Computed values

When Cu2MgSiTe3S (space group Cm, no. 8) is calculated with r²SCAN+rVV10, the mass per unit volume is 4.97 g/cc, the E_hull (compound itself excluded from the hull) is 88 meV per atom and the atomization energy per atom is 3.59 eV atom⁻¹.
We ran r²SCAN+rVV10 on YInTe2 (space group R-3m) and found that its mass per unit volume is 5.73 g/cc, its E_hull (compound itself excluded from the hull) is 19 meV per atom, its atomization energy per atom is 4.14 eV atom⁻¹ and its DOS at the Fermi level is 0.02 per eV per atom.
When the (101) face of NdAg2Si2 (space group I4/mmm, no. 139) is calculated with r²SCAN, the work function φ is 2.69 eV.
When NiGeSb (space group P21/c, no. 14) is calculated with r²SCAN+rVV10, the shear modulus G is 58 GPa and the elastic modulus is 148 GPa.